{"compound": "CuIrRh2", "space_group": "P4/mmm", "method": "r²SCAN", "mean Bader charge (Rh) [e]": -0.06, "mean Bader charge (Ir) [e]": -0.04, "mean Bader charge (Cu) [e]": 0.16}
{"compound": "Bi3Ir2Mg8", "space_group": "Cmmm", "method": "r²SCAN", "absorption of a small sphere in water (400 to 700 nm) [μm²/μm³]": 19, "absorption of a small sphere in water (700 to 1350 nm) [μm²/μm³]": 5.3}
{"compound": "Au2Mg5Ca", "space_group": "Immm", "method": "r²SCAN", "shear modulus [GPa]": 20.8, "Young's modulus [GPa]": 54.7, "Poisson ratio": 0.32, "density [g/cm³]": 5.09, "hydrostatic bulk modulus [GPa]": 48.9, "universal anisotropy index": 1.9}
{"compound": "LaScAu2Ga2", "space_group": "P-3m1", "method": "r²SCAN", "states at the Fermi level [per eV per atom]": 0.34}
{"compound": "Y2Co2Cu", "space_group": "C2/c", "method": "r²SCAN", "field gradient Vzz (Y) [×10²¹ V/m²]": 7.48, "field gradient's asymmetry (Y)": 0.53, "field gradient Vzz (Co) [×10²¹ V/m²]": -4.08, "field gradient's asymmetry (Co)": 0.42, "quadrupole coupling size (Co) [MHz]": 41.5, "highest NQR line (Co) [MHz]": 8.73}
{"compound": "C5H11ClN4O", "space_group": "P2_1", "method": "r²SCAN+rVV10", "formation energy [eV/atom]": -0.2}
{"compound": "Mn3ZnCaSi5O15", "space_group": "P-1", "method": "r²SCAN+U", "mean Bader basin volume (Ca) [Å³]": 11.7, "mean Bader basin volume (Zn) [Å³]": 9.9, "mean Bader basin volume (Mn) [Å³]": 10.3, "mean Bader basin volume (Si) [Å³]": 2.8, "mean Bader basin volume (O) [Å³]": 15.0}
{"compound": "BiTi2TaO8", "space_group": "C2/m", "method": "r²SCAN", "formation energy [eV/atom]": -2.8}
{"compound": "YRbP2O7", "space_group": "P2_1/c", "method": "r²SCAN", "mean Bader charge (Rb) [e]": 0.91, "mean Bader charge (Y) [e]": 2.37, "mean Bader charge (P) [e]": 3.88, "mean Bader charge (O) [e]": -1.58}
{"compound": "InSc3Cu3Ba3O12", "space_group": "I222", "method": "r²SCAN", "volume [Å³/atom]": 14}
{"compound": "CsBCl4", "space_group": "P42/nmc", "method": "r²SCAN+rVV10", "formation energy [eV/atom]": -1.6, "measured": "CsBCl4 (phase not stated): formation enthalpy -225 kcal/mol"}
{"compound": "ordered CaMg0.5Zn2.5", "space_group": "Cmcm", "method": "r²SCAN", "colour CIELAB (L*)": 87, "colour CIELAB (a*)": 1, "colour CIELAB (b*)": 9, "colour CIELAB (C*)": 9}
{"compound": "NiFe2P2O8", "space_group": "P2_1/c", "method": "r²SCAN+U", "electrons per atom (filled shells, O 2p)": 5.1, "band centre from the valence band top (filled shells, O 2p) [eV]": -4.75}
{"compound": "Pt2Ni3", "space_group": "P-1", "method": "HSE06", "calculated band gap [eV]": 0.0}
{"compound": "Mn4YCa3O12", "space_group": "Pm", "method": "r²SCAN+U", "mean Bader charge (Ca) [e]": 1.60, "mean Bader charge (Y) [e]": 2.25, "mean Bader charge (Mn) [e]": 1.96, "mean Bader charge (O) [e]": -1.24}
{"compound": "FeZr3Ge2", "space_group": "Pnma", "method": "r²SCAN", "electrons per atom (filled shells, Ge 4p)": 3.2, "band centre from the Fermi level (filled shells, Ge 4p) [eV]": -2.96}
{"compound": "Al5Zn", "space_group": "P4/mmm", "method": "r²SCAN", "interband ε2 (3 eV)": 8.0, "interband ε2 (5 eV)": 1.4}
{"compound": "Co3(N2H4)2(N3)6", "space_group": "P21/c", "method": "r²SCAN", "energy above hull [meV/atom]": 368, "cohesive energy [eV/atom]": 3.94, "density [g/cm³]": 2.30}
{"compound": "Zn2Au4Ni", "space_group": "I4/mmm", "method": "r²SCAN", "electrons per atom (filled shells, Ni 3d)": 9.0, "band centre from the Fermi level (filled shells, Ni 3d) [eV]": -1.30, "electrons per atom (filled shells, Au 5d)": 9.7, "band centre from the Fermi level (filled shells, Au 5d) [eV]": -4.87, "electrons per atom (filled shells, Zn 3d)": 10, "band centre from the Fermi level (filled shells, Zn 3d) [eV]": -7.62}
{"compound": "ZnCa2Ge3", "space_group": "P6_3/mmc", "method": "r²SCAN", "electrons per atom (filled shells, Zn 3d)": 10, "band centre from the Fermi level (filled shells, Zn 3d) [eV]": -7.92, "electrons per atom (filled shells, Ge 4s)": 1.6, "band centre from the Fermi level (filled shells, Ge 4s) [eV]": -9.00, "electrons per atom (filled shells, Ge 4p)": 3.5, "band centre from the Fermi level (filled shells, Ge 4p) [eV]": -3.06}
{"compound": "spinel FeCo2S4", "method": "r²SCAN", "electron effective mass [m_e]": 1.10}
{"compound": "GaCd2LiO4", "space_group": "I-4", "method": "r²SCAN", "hole mass (in the ab plane) [m_e]": 2.4, "hole mass (along c) [m_e]": 1.8}
{"compound": "SnRhCrO6", "space_group": "P4_2nm", "method": "r²SCAN+U", "field gradient Vzz (Cr) [×10²¹ V/m²]": -4.37, "field gradient's asymmetry (Cr)": 0.45, "quadrupole coupling size (Cr) [MHz]": 15.9, "highest NQR line (Cr) [MHz]": 8.20, "field gradient Vzz (Rh) [×10²¹ V/m²]": 9.01, "field gradient's asymmetry (Rh)": 0.85}
{"compound": "C18H32Cl2CoN12O4", "space_group": "P-1", "method": "r²SCAN+rVV10", "energy above hull [meV/atom]": 159, "cohesive energy [eV/atom]": 4.49, "density [g/cm³]": 1.52}
{"compound": "K4CdNp3O12", "space_group": "Im-3m", "method": "r²SCAN", "electron effective mass [m_e]": 2.70}
{"compound": "CrW5Ta6", "space_group": "Immm", "method": "r²SCAN", "resistivity times mean free path along worst axis [×10⁻¹⁶ Ω m²]": 13.7}
{"compound": "Ba2HoTaO6", "space_group": "I4/m", "method": "r²SCAN", "electron effective mass [m_e]": 0.68}
{"compound": "ZrMo", "space_group": "P4/nmm", "method": "r²SCAN", "colour CIELAB (L*)": 82, "colour CIELAB (a*)": -1, "colour CIELAB (b*)": 3, "colour CIELAB (C*)": 3}
{"compound": "Ti5Ga2As", "space_group": "Amm2", "method": "r²SCAN", "resistivity times mean free path along worst axis [×10⁻¹⁶ Ω m²]": 47.3}
{"compound": "SnScBa2Se5", "space_group": "Cmc2_1", "method": "r²SCAN+rVV10", "volume [Å³/atom]": 29}
{"compound": "AgIrMg2", "space_group": "P4/mmm", "method": "r²SCAN", "states at the Fermi level per eV per atom of its element (Ir 5d)": 0.30, "states at the Fermi level per eV per atom of its element (Ag 4d)": 0.033}
{"compound": "ordered PbZr0.5Ti0.5O3", "space_group": "I4mm", "method": "r²SCAN", "mean Bader basin volume (Pb) [Å³]": 20.3, "mean Bader basin volume (Zr) [Å³]": 10.1, "mean Bader basin volume (Ti) [Å³]": 7.0, "mean Bader basin volume (O) [Å³]": 13.0}